HSE06 predicts that AuInSSe [#24] (remark: doubtful: this method may have relaxed the cell to another structure than the given one) has a cell volume per atom of 26.0 Å^3/atom.
r2SCAN+rVV10 predicts that CoFe8 [I4/mmm] has a calculated band gap Eg of 0.00 eV.
SG4 gives ordered Mg2PtIn0.5Al0.5 [#187] a formation energy per atom of -0.57 eV atom⁻¹.
MACE-MPA-0+D3(BJ) (machine-learned potential) predicts that AlNbO4 [#65] (-1.5% [100] uniaxial strain) has a cell volume per atom of 10.4 Å^3/atom.